Within the Bethe-Salpeter equation (on r2SCAN's bands), cotunnite-type tin(II) chloride (space group Pnma, No. 62) is found to have a BSE binding energy of the lowest singlet exciton of 0.334 eV, an energy separation from S1 to the first bright excitonic state of 0.000 meV, a first bright exciton's total oscillator strength of 0.29 per nm³ and a singlet–triplet energy gap ΔEST of 276.2 meV.

BaNdO(BO3) (space group P-62m, No. 189) was studied in r2SCAN meta-GGA, where its average volume per atom equals 15.3 A^3/atom.

NaSi2P5 (space group C2/m, No. 12) was studied in r2SCAN+rVV10, where its theoretical minimum direct band gap equals 1.32 eV.

Hf2NF2 (space group P-3m1, No. 164) was studied in r2SCAN+rVV10, for the best-conducting or the mean polarisation, where its lowest plasmon energy ħω_p (highest-conductivity or averaged polarization) equals 5.14 eV.